{"compound": "Ca2RuIrSi2 (calcium ruthenium iridium silicide)", "space_group": "P-4m2", "system": "193Ir Mössbauer spectrum", "method": "r²SCAN", "quadrupole splitting (Ir) [mm/s]": 3.25, "field gradient Vzz (Ir) [×10²¹ V/m²]": 21.1, "field gradient's asymmetry (Ir)": 0.00}
{"compound": "intermetallic Y2Pd3AuSn4", "space_group": "P-4m2", "method": "r²SCAN", "shear modulus [GPa]": 16.6, "Young's modulus [GPa]": 47.1, "universal anisotropy index": 0.83}
{"compound": "GaS (gallium(II) sulfide)", "space_group": "P-6m2", "system": "p-type conduction", "method": "r2SCAN+SOC", "Seebeck coefficient at 600 K (doping 1e+21 per cm³) [μV/K]": 57}
{"compound": "C40H34N4", "space_group": "P-1", "method": "r2SCAN+rVV10 shifted to the HSE06 gap", "direct absorption at 589 nm [per μm]": 8.4}
{"compound": "La2HfPt4Si3 (lanthanum hafnium platinum silicide)", "space_group": "P-4m2", "method": "r²SCAN", "field gradient Vzz (Hf) [×10²¹ V/m²]": 18.6}
{"compound": "Mn3As", "space_group": "I4/mmm", "method": "r²SCAN", "energy above hull [meV/atom]": 122, "cohesive energy [eV/atom]": 3.29, "states at Fermi level [per eV per atom]": 0.53, "unenhanced Sommerfeld coefficient [mJ/(mol K²)]": 5.00, "density [g/cm³]": 7.09}
{"compound": "Fe5O4F8", "space_group": "Cmmm", "method": "r2SCAN+SOC", "orbital moments (spins along b, O) [μB]": 0.002, "orbital moments (spins along c, O) [μB]": -0.001}
{"compound": "Ni2AuGa2", "space_group": "P4/mbm", "method": "r²SCAN", "field gradient Vzz (Au) [×10²¹ V/m²]": -3.43, "field gradient's asymmetry (Au)": 0.00}